Calculated properties

Calculations on KNaGdTaO5 [P4/nmm] with r2SCAN0 yield a theoretical widest gap near the Fermi level of 5.884 eV, a theoretical gap between filled and empty levels of 5.884 eV and a largest spin moment on one atom of 6.976 μB.
Calculations on NaNiAsO4 [R-3] with r2SCAN+rVV10 yield a theoretical widest gap near the Fermi level of 2.739 eV and a theoretical gap between filled and empty levels of 2.739 eV.
Calculations on the Cl_S defect (site 3 of 3) in Cu2ZnSnS4 [Pmn21] (sublattice concentration 1/16) with DFT-HSE06 yield a theoretical widest gap near the Fermi level of 0.643 eV, a theoretical gap between filled and empty levels of 0.631 eV, a net spin moment of the cell of 1 μB and a largest spin moment on one atom of 0.248 μB.
Calculations on CdHg2S3 [Cc] with ωB97X yield a theoretical widest gap near the Fermi level of 5.503 eV and a theoretical gap between filled and empty levels of 5.503 eV.
Calculations on a neutral Re vacancy in Rb2ReFCl5 [I4mm] (36-atom cell) with DFT-HSE06 yield a theoretical widest gap near the Fermi level of 0.611 eV, a theoretical gap between filled and empty levels of 0.000 eV, a net spin moment of the cell of 5 μB and a largest spin moment on one atom of 1.146 μB.
With DFT-HSE06, we obtain for the Cd_Si defect in beta-Sr2SiO4 [P21/c] (sublattice concentration 1/4) (remark: doubtful: two programs disagree under PBEsol) a theoretical widest gap near the Fermi level of 2.402 eV, a theoretical gap between filled and empty levels of 1.983 eV, a net spin moment of the cell of 2 μB and a largest spin moment on one atom of 0.664 μB.
Calculations on the neutral V_S defect (site 2 of 9) in a sheet of HfSn4S9Se (periodic cell with 30 atoms) with DFT-HSE06 yield a theoretical widest gap near the Fermi level of 0.952 eV and a theoretical gap between filled and empty levels of 0.952 eV.
Calculations on the N_O defect in CaOF [C2/m] (12.5% N doping) with DFT-r2SCAN (remark: doubtful) yield a theoretical widest gap near the Fermi level of 1.696 eV.